compound, system, method, remark, result
hydroxylated anatase TiO2(001) surface with a terminal OH density of 4.7 nm⁻², "reaction O-H* + Ti(NEt2)4 → O-Ti(NEt2)3* + HNEt2 (first ligand exchange), 1.28 nm² cell", HSE06-D3(BJ)//r2SCAN+rVV10, not checked against measurements, "energy change on going from the separated reactants to the separated products -1.74 eV; energy of the separated products relative to the separated reactants, at the best site found -2.11 eV; E_rxn with the gaseous product still adsorbed, relative to the separated reactants -1.84 eV; E_des of the gaseous product 0.10 eV"
step CH3CH2I* → C2H5* + I* on p-cymene-precovered Ru(0001) (0.6 p-cymene/nm²), "1.59 nm² cell, cymene: p-cymene", RPBE//rev-vdW-DF2, not checked against measurements, ΔEr (each adsorbed species calculated separately) -1.27 eV
the reaction Ni(CH3CH(CH2)CH3)Cl* → NiCl* + CH3CH(CH2)CH3* on Al-terminated Ni2Al3(10-11), -, RPBE//rev-vdW-DF2, this method puts whole depositions too far uphill, ΔEr (each adsorbed species calculated separately) -0.43 eV
amorphous SiBCN containing 8 atomic percent hydrogen (modeled as Si28B24N54C8H10), "reaction Si-N + CH3OH → Si-OCH3 + H-N of one molecule with one Si-N bond, at one 1.75 Å bond picked as typical, with the attacked Si bonded to 4 N, and the leaving N to 3 Si at angles of 99° and 125° to the bond", rev-vdW-DF2 on r2SCAN+rVV10 geometries, the same calculation in r2SCAN+rVV10 missed its lab check on reaction energies; the glass is a bond-switching model; other bonds change too; this glass's gap and easiest reactions may be those of defects; the attacked bond doesn't fully break, "reaction energy ΔE referenced to the isolated molecule and the bare glass, negative if favorable 2.72 eV"
the reaction CH3CH* + O* → CH2CH* + OH* on Ir(100), -, RPBE//rev-vdW-DF2, not checked against measurements, ΔEr (each adsorbed species calculated separately) -0.32 eV
Si0.5Ge0.5(100)-(2×1) with one Cl per dimer atom, "etch step (*Si)2SiCl2 + Cl(g) → (*Si)SiCl3 + *Si• (Cl• breaking the Si-Si back bond; once the site has reacted with 1 Cl2), at a site where one Si atom starts bonded to Cl at 2.04, Cl at 2.06, Si at 2.33, Si at 2.34 Å, 1.22 nm² cell", HSE06-D3(BJ)//r2SCAN+rVV10 with a ωB97M-V cluster correction, not checked against measurements; includes the strain of a crowded layer; one random arrangement of the alloy; the path was followed in a higher electronic state; without the halogen atom's spin-orbit coupling, energy of the product relative to the separated reactants -2.23 eV
amorphous silicon oxycarbide with 9% C and no H (modelled as Si42C10O64), "reaction Si-O + H2S → Si-SH + H-O of one molecule with one Si-O bond, at one 1.68 Å bond picked for a low transition state, with the attacked Si bonded to 3 O and 1 C, and the leaving O to 2 Si at an angle of 125° to the bond", PBE0-D3(BJ) on r2SCAN+rVV10 geometries, the same calculation in r2SCAN+rVV10 missed its lab check on reaction energies; the glass is a bond-switching model, "reaction energy ΔE referenced to the isolated molecule and the bare glass, negative if favorable -0.97 eV"
hydroxylated α-cristobalite SiO2(101) with 4.9 single silanols per nm², "reaction O-H* + Co(iPr-amd)2 → O-Co(iPr-amd)* + HiPr-amd (first ligand exchange; iPr-amd = N,N'-diisopropylacetamidinato), 1.63 nm² cell", HSE06-D3(BJ)//r2SCAN+rVV10, not checked against measurements, "energy change on going from the separated reactants to the separated products -0.58 eV; E_rxn with the gaseous product still adsorbed, relative to the separated reactants -1.97 eV; E_des of the gaseous product 1.39 eV"
reaction HN(CH3)2* → N(CH3)2* + H* on Al-terminated γ-TiAl(110) precovered with 8.8 C per nm², 1.37 nm² cell, rev-vdW-DF2, not checked against measurements; the surface itself rearranges; the layer rearranges into a lower form than its reference; an adsorbed state may be short-lived; the layer has a lower arrangement that the search missed; may include a further rebuilding of the surface; the layer is metastable, ΔEr (each adsorbed species calculated separately) -0.91 eV
CuI* decomposition to Cu* + I* over Al-terminated θ-CuAl2 (001) pre-covered by 15.7 Al nm⁻², 1.46 nm² cell, r2SCAN+rVV10//rev-vdW-DF2, this method puts whole depositions too far uphill; the surface itself rearranges; it may split as it lands; an adsorbed state may be short-lived, ΔEr (each adsorbed species calculated separately) -0.09 eV
fluorinated wurtzite ZnO(0001) with 5.6 bridging F per nm², "etch step *ZnF + HCl(g) → *ZnF-Cl + H (on 1 F), where Cl is shared with Zn (HCl splitting its H-Cl bond), at a site with one Zn that starts bonded to O at 1.93, O at 1.93, O at 1.94 and F at 2.07 Å, 1.08 nm² cell", rev-vdW-DF2//r2SCAN+rVV10, not checked against measurements; the polar slab has an unscreened field, energy change on forming the product from the separated reactants -1.03 eV
(2×1) Si(100) with one fluorine atom chemisorbed on each atom of the surface dimers, "etch step (*Ge)2(*GeF)SiF + F2(g) → (*Ge)(*GeF)SiF2 + *GeF (F2 breaking the Si-Ge back bond; Ge in place of three of the site's Si neighbours), 1.18 nm² cell", rev-vdW-DF2//r2SCAN+rVV10, not checked against measurements, energy change on forming the product from the separated reactants -6.22 eV
hydroxylated rutile SnO2 (110) surface with terminal and bridging OH densities of 4.7 and 4.7 nm⁻² respectively, "reaction O-H* + O-SnMe3* → (O)2SnMe2* + CH4 (later ligand exchange; following O-H* + SnMe4 → O-SnMe3* + CH4; the grafted Sn is bonded to one O of the surface), 1.29 nm² cell", rev-vdW-DF2//r2SCAN+rVV10, not checked against measurements; sensitive to the slab's thickness, ΔE to the non-interacting products (reaction energy) -0.21 eV; surface reaction energy excluding product desorption -0.34 eV; E_des of the gaseous product 0.13 eV
amorphous SiOCN containing 11 atomic percent hydrogen (modeled as Si40O40N18C10H14), "reaction Si-O + HCl → Si-Cl + H-O of one molecule with one Si-O bond, at one 1.63 Å bond picked for a low transition state and for a low product, with the attacked Si bonded to 4 O, and the leaving O to 2 Si at an angle of 144° to the bond", r2SCAN+rVV10, this method missed its lab check on reaction energies; the glass is a bond-switching model, "reaction energy ΔE referenced to the isolated molecule and the bare glass, negative if favorable -0.39 eV"
H transfer from adsorbed CH3CH(CH3)NCCH3 to the Ni/Si-terminated NiSi(010) surface (unit cell with b < a < c) to give CH3CH(CH3)NCCH2* and H*, -, rev-vdW-DF2, not checked against measurements, ΔEr (each adsorbed species calculated separately) 0.05 eV
the reaction NH3* → NH2* + H* on Si/Ti-terminated C54-TiSi2(131) (axes a < b < c), -, r2SCAN+rVV10//rev-vdW-DF2, not checked against measurements, ΔEr (each adsorbed species calculated separately) 0.15 eV